beta-gallium oxide, vacancy on the Ga sublattice, charge 0, spin 1/2, on the Ga site with 4 O at a mean 1.84 Å, about C1 symmetry, nucleus: Ga with 5 O at 1.87 to 2.08 Å, part of the defect, 3.19 Å from the atom with the most spin by DD-PBE0 on HSE06 geometries (remark: this charge is never the stable one) → quadrupole coupling eQVzz/h of ⁶⁹Ga -27.1 MHz, net spin on the atom (in its Voronoi cell) -0.001 electrons
wurtzite gallium nitride, complex of P replacing N and interstitial F, charge 0, spin 1/2, about Cs symmetry, nucleus: Ga with 3 N at 1.94 Å and 1 P at 2.25 Å, 2.25 Å from the atom with the most spin, mean of 2 alike by DD-PBE0 on HSE06 geometries (remark: this charge is never the stable one) → quadrupole coupling eQVzz/h of ⁶⁹Ga 9.48 MHz, net spin on the atom (in its Voronoi cell) 0.006 electrons